First-principles data

At the r²SCAN+U level, FeF2 (iron(II) fluoride) (P2/m) shows a magnetization M of 0.44 Bohr magnetons per atom. As measured, FeF2 (amorphous) has a saturation moment per atom of 1.3 μB (film, approximate; saturated at high field, below 21 K, magnetization).
At the r2SCAN level, Ti3NbC2 (R-3m) shows a magnetization M of 0.05 Bohr magnetons per atom.
At the r2SCAN level, CaNpIr3In (P-3m1) shows a magnetization M of 0.61 Bohr magnetons per atom.
At the PBE level, TlSr2I5 (Cc) shows a magnetization M of 0.00 Bohr magnetons per atom.
At the r²SCAN+rVV10 level, TlAgF2 (C2/c) shows a magnetization M of 0.00 Bohr magnetons per atom.
At the r2SCAN level, Sc2TcO5 (Cmcm) shows a magnetization M of 0.00 Bohr magnetons per atom.
According to r2SCAN, Ho3NiGe2 (Pnma) (remark: 4f moments left out) has a magnetization M of 0.14 Bohr magnetons per atom.
At the r²SCAN+U level, Ni7O8 (P-1) shows a magnetization M of 0.00 Bohr magnetons per atom.